Simulation summary

Si–Si bond breaking by HF attack on Si(OH)3-SiH3 in water (cluster model for Si), 3 additional explicit water molecules, 1 M etchant, associative mechanism by LC-ωPBE-D3(BJ)/SMD//B3LYP-D4 (remark: this method missed its lab check; the change with temperature is unreliable) => log10 of the Eyring rate constant per bond (s⁻¹) at 80 °C and 1 M etchant -2.1
aqueous-phase oxidation of SiF3-SiH3 (a model cluster for silicon) by HO2⁻ at the Si-Si bond, 3 more waters included explicitly, 1 mol dm⁻³ etchant, oxidation proceeds stepwise by LC-ωPBE-D3(BJ)/SMD//B3LYP-D4 (remark: this method missed its lab check; the change with temperature is unreliable) => log10 of the Eyring rate constant per bond (s⁻¹) at 80 °C and 1 M etchant 2.5
Si–Si bond rupture in aqueous medium with OH⁻ as the etching species (silicon represented by the cluster Si(SiH3)(OH)F–SiH3), 3 additional explicit water molecules, 1 M etchant, associative mechanism by DLPNO-CCSD(T)/CBS//B3LYP-D4 plus ωB97M-V/SMD solvation (remark: this method missed its lab check; the change with temperature is unreliable) => log10 of the Eyring rate constant per bond (s⁻¹) at 80 °C and 1 M etchant 4.8
the aqueous cleavage of the Ti-N bond of Ti(OH)3-NHTi(OH)3 (a cluster model of the oxidised surface of a nitride of Ti) by NH2OH (by its O), 3 further explicit waters, etchant at 1 mol/L, a path on which the metal first binds the new group by r2SCAN-D4/SMD//B3LYP-D4 (remark: this method missed its lab check; the change with temperature is unreliable; rough, as its top isn't a saddle; the metal has fewer neighbors than in many solids, so may react far more easily than its film; the metal may hold too few waters; ωB97M-V's barriers on metals are below measured ones; forms with a further bridge, which can be much lower, were left out) => log10 of the Eyring rate constant per bond (s⁻¹) at 80 °C and 1 M etchant 8.2
Si-Ge bond oxidation in SiGe (modeled as a SiHF2-GeH3 cluster) by peracetic acid (PAA) in aqueous solution, 3 more waters included explicitly, 1 mol dm⁻³ etchant, oxidation proceeds stepwise by ωB97M-V/C-PCM//B3LYP-D4 (remark: this method missed its lab check; the change with temperature is unreliable; ωB97M-V's barriers for Ge and SiGe are far above those from measured etch rates) => log10 of the Eyring rate constant per bond (s⁻¹) at 80 °C and 1 M etchant 2.4
the aqueous cleavage of the Si-O bond of Si(OH)2-O in the ring Si(OH)2O(SiH2O)4 (a cluster model of SiO2) by water, 3 further explicit waters, in pure water, associative path by ωB97M-V/C-PCM//B3LYP-D4 (remark: this method missed its lab check; the change with temperature is unreliable) => log₁₀(k_TST/s⁻¹) per bond (pure H₂O, 80 °C) -2.1, log₁₀(k_TST/s⁻¹) per bond (pure H₂O, 160 °C) -1.2
Sn-O hydrolysis step in acidic wet etching of SnO2 (modeled by the Sn(OH)3-OSn(OH)3 cluster) with aqueous H3O⁺, 1 M etchant, +3 explicit H2O, hydrolytic cleavage by ωB97M-V/C-PCM//B3LYP-D4 (remark: this method missed its lab check; the change with temperature is unreliable; the metal has fewer neighbors than in many solids, so may react far more easily than its film; the metal may hold too few waters; ωB97M-V's barriers on metals are below measured ones; forms with a further bridge, which can be much lower, were left out) => log10 of the Eyring rate constant per bond (s⁻¹) at 80 °C and 1 M etchant 4.7, log10 of the Eyring rate constant per bond (s⁻¹) at 160 °C and 1 M etchant 6.1
splitting of the silicon–nitrogen bond of Si(NH2)2-NH in the Si(NH2)2NH(SiH2NH)2 ring, a molecular model of silicon nitride, through H3O⁺-mediated acid hydrolysis in water, 3 additional explicit water molecules, 1 M etchant, associative mechanism by r2SCAN-D4/SMD//B3LYP-D4 (remark: this method missed its lab check; the change with temperature is unreliable; probably overstates the barrier, as another protonated group would leave first; another path, with a much lower barrier, may be taken instead; ωB97M-V's Si-N barriers are far below those from measured etch rates) => log10 of the Eyring rate constant per bond (s⁻¹) at 80 °C and 1 M etchant 4.5, log10 of the Eyring rate constant per bond (s⁻¹) at 160 °C and 1 M etchant 5.8